compound; symmetry; case; method; remark; result; lab value
C11H18EuI2N4O3; P-1; -; r2SCAN+rVV10; -; "45 component of the elastic stiffness tensor in Voigt notation 2.3 GPa; 46 component of the elastic stiffness tensor in Voigt notation 2.7 GPa; 56 component of the elastic stiffness tensor in Voigt notation 0.7 GPa"; -
Mn2CoGaC; P4/mmm; -; r2SCAN; -; "Mn magnetic moment 2.94 μ_B; Co magnetic moment 1.17 μ_B; Ga magnetic moment -0.18 μ_B; C magnetic moment -0.16 μ_B"; -
AlMoSc; Amm2; -; r2SCAN; -; "average Bader volume of Sc 11.9 Å³; average Bader volume of Mo 25.4 Å³; average Bader volume of Al 16.6 Å³"; -
GaIn4Sr2Zn3; P-4m2; -; r2SCAN; -; "width of the hyperbolic region 0.00 eV; absorptive part ε2 of the interband dielectric function averaged from 800 to 2500 nm 21"; -
Cl6GeInTl; P312; -; r2SCAN+rVV10; -; electron effective mass 1.20 mₑ; -
CoPd2; Immm; -; r2SCAN; -; B0 174 GPa; -
Cs2F2I4Nb; I4/mmm; -; r2SCAN+rVV10; -; "mh* (ab plane) 6.5 mₑ; c-axis hole effective mass 16 mₑ"; -
CsRbSSe2Sn; C2/m; recoil-free γ-ray resonance absorption by tin-119; r2SCAN+rVV10; -; "Sn isomer shift relative to CaSnO3 or SnO2 1.42 mm/s; Mössbauer quadrupole splitting of tin 1.21 mm/s; EFG tensor eigenvalue Vzz for Sn -12.9 ×10²¹ V/m²; tin electric field gradient (EFG) asymmetry parameter 0.90"; -
CaMgCdCl6; P-31c; -; r2SCAN+rVV10; -; "shortest Mg–Cl bond length 2.50 Å; shortest Cd–Cl bond length 2.62 Å; shortest Ca–Cl bond length 2.75 Å"; -
Rh2VGe; Cmcm; -; r2SCAN; -; E_form -0.50 eV per atom; -
vanadium aluminum carbide; R-3m; -; r2SCAN; -; "mean Bader charge on vanadium atoms 1.02 e; mean Bader charge on aluminum atoms -0.24 e; mean Bader charge on carbon atoms -1.80 e"; -
Ca3Mg2Zn7; R-3m; -; r2SCAN; -; E_form -0.24 eV per atom; -
CrO12P4; P-1; -; r2SCAN+U; -; "45 component of the elastic stiffness tensor in Voigt notation -10.8 GPa; 46 component of the elastic stiffness tensor in Voigt notation -0.2 GPa; 56 component of the elastic stiffness tensor in Voigt notation 2.1 GPa"; -
Ba2Au4Ge3Sb; P-4m2; -; r2SCAN; -; density of states at the Fermi energy including spin-orbit interaction 0.46 per eV per atom; -
Cu2GeSSe2; Cmc21; -; r2SCAN; -; "shortest Cu–S bond length 2.26 Å; shortest Ge–S bond length 2.33 Å; shortest Ge–Se bond length 2.35 Å"; -
Rb6Cl5F; C2/m; -; r2SCAN+rVV10; -; "DOS effective mass md* of the conduction band 0.44 mₑ; conduction band effective density of states Nc at 300 K 7.3e+18 per cm³; ΔE to next CB 1.89 eV; mh* 5.5 mₑ; mh* (DOS) 9.0 mₑ; effective density of states in the valence band at 300 K 6.7e+20 per cm³"; -
SmOs2Si2; I4/mmm; -; r2SCAN; -; worst-axis resistivity scaling figure of merit ρ0 × λ 15.7 ×10⁻¹⁶ Ω m²; -
ZnS; P3m1; -; r2SCAN; -; "Pugh's ratio B/G 2.20; longitudinal speed of sound 5.52 km/s; transverse speed of sound 2.94 km/s; average acoustic velocity 3.28 km/s; Debye temperature (ΘD) 363 K; minimum phonon thermal conductivity 0.87 W/(m K)"; "ZnS (phase not stated): longitudinal speed of sound 5.51 km/s; ZnS (sphalerite, F-43m): transverse speed of sound 2.56 km/s; ZnS (zincblende, F-43m): Debye temperature 300 K (300 K)"
LiNaPaS3; P21/m; -; r2SCAN shifted to the HSE06 gap; -; "refractive index n at 29° from [100] (λ = 589 nm) 2.25; refractive index at 32° from [001] at a wavelength of 589 nm 2.50; RI at 589 nm (along b) 2.55"; -
Al4Ga2NiY; P4/mmm; -; r2SCAN; -; "Y 4d PDOS per atom integrated over occupied states 2.1; Y 4d-band center vs. EF (occupied states) -2.73 eV; Ni 3d PDOS per atom integrated over occupied states 8.9; Ni 3d-band center vs. EF (occupied states) -2.75 eV; Ga 4s PDOS per atom integrated over occupied states 1.0; Ga 4s-band center vs. EF (occupied states) -7.60 eV"; -
Cs2Pu3O6; C2/m; -; r2SCAN+U; -; total ms (with SOC) 13.56 μB per formula unit; -
ClH4K5; R-3m; -; r2SCAN; -; electron effective mass 0.71 mₑ; -
LaPtSi; P213; -; r2SCAN; -; "average Bader volume of La 22.7 Å³; average Bader volume of Pt 29.4 Å³; average Bader volume of Si 15.2 Å³"; -
NiS8Ta4; P63/mmc; -; r2SCAN; -; B0 84 GPa; -
Ca2MnNpO6; R-3; -; r2SCAN+U shifted to the HSE06 gap; -; "calculated absorption onset energy minus bandgap 0.19 eV; direct absorption edge (α = 10 μm⁻¹) 2.30 eV; 589 nm absorption coefficient due to k-conserving transitions 0.00 per μm; ideal solar cell efficiency η (thickness L = 0.5 μm, direct absorption) 16.5 %"; -
Li6Co2OF11; P1; -; r2SCAN+U shifted to the HSE06 gap; -; "direct absorption edge (α = 1 μm⁻¹) 3.21 eV; calculated absorption onset energy minus bandgap 0.09 eV; direct absorption edge (α = 10 μm⁻¹) 3.85 eV; 589 nm absorption coefficient due to k-conserving transitions 0.00 per μm; ideal solar cell efficiency η (thickness L = 0.5 μm, direct absorption) 1.8 %"; -
Fe6Co; C2/m; -; r2SCAN; -; "shortest Fe–Co bond length 2.44 Å; dNN(Fe–Fe) 2.46 Å"; -
C12H12Cl2CuN8O8; C2/m; -; r2SCAN+rVV10; -; "magnitude of CQ(Cl) 2.33 MHz; highest Cl NQR frequency 1.19 MHz"; -
Sc3Ir; Pnma; -; r2SCAN; metallic, and in good metals electrons carry most of the heat; "Pugh's ratio B/G 2.63; longitudinal speed of sound 4.50 km/s; transverse speed of sound 2.26 km/s; average acoustic velocity 2.53 km/s; Debye temperature (ΘD) 272 K; minimum phonon thermal conductivity 0.65 W/(m K)"; -
PtZn2; Immm; -; r2SCAN; -; "interband contribution to ε2 at 0.5 eV 13; interband contribution to ε2 at 0.75 eV 8.5; interband contribution to ε2 at 1 eV 8.4; interband contribution to ε2 at 1.25 eV 13; interband contribution to ε2 at 1.5 eV 16; interband contribution to ε2 at 2 eV 8.8"; -
La4MnSn8; Pmm2; -; r2SCAN; -; "EFG tensor eigenvalue Vzz for Mn -0.93 ×10²¹ V/m²; manganese electric field gradient (EFG) asymmetry parameter 0.62; magnitude of CQ(Mn) 7.42 MHz; highest Mn NQR frequency 2.09 MHz"; -
AgSc6Te2; Pnma; -; r2SCAN; -; "44 component of the elastic stiffness tensor in Voigt notation 42.0 GPa; 55 component of the elastic stiffness tensor in Voigt notation 36.9 GPa; 66 component of the elastic stiffness tensor in Voigt notation 53.7 GPa"; -